{"formula": "tetragonal Tl2PBi", "sg": "I-42d, tetragonal", "xc": "r2SCAN", "minimum optical phonon frequency ω_min at the Γ point (imaginary modes negative) [cm^-1]": 12.67}
{"formula": "tetragonal GaAl4N5", "sg": "I4/m, tetragonal", "case": "+0.5% [001] uniaxial strain", "xc": "HSE06", "calculated minimum direct band gap [eV]": 5.215}